Computed values

Li$_{2}$MgGeO$_{4}$ in Pc was studied in r²SCAN+U, scaled to measurement, where its energy of Mn²⁺'s emission from r2SCAN+U equals 2.31 eV.

Within r²SCAN+U, scaled to measurement, Cs3CdBr4Cl in I4/mcm is found to have an energy of Mn²⁺'s emission from r2SCAN+U of 2.33 eV.

Within r²SCAN+U, scaled to measurement, CdSO₄ in No. 121 is found to have an energy of Mn²⁺'s emission from r2SCAN+U of 2.40 eV.